Calculated properties

When the band of the O-H stretch of weakly hydrogen-bonded OH bonded to Mg and Si (one mode per cell) at the reacting site after the step Mg-O-H* + Hf(NMe2)4 → Mg-O-Hf(NMe2)3* + HNMe2 (earlier: MgCp2 binds at O-H and loses Cp as CpH, then H2O replaces the grafted group's Cp with OH, releasing CpH) on α-cristobalite SiO2(101) with 4.9 single silanols per nm² (1.6 nm² cell) is calculated with PBEsol (remark: not checked against measurements; the product may have lower forms), the infrared intensity per cell for polarization perpendicular to the surface is 2.5 km/mol.